{"formula": "ordered Hf0.5Ti0.5I4", "sg": "P2", "xc": "PET-MAD-S 1.6+D3(BJ) (machine-learned potential)", "compression modulus [GPa]": 13}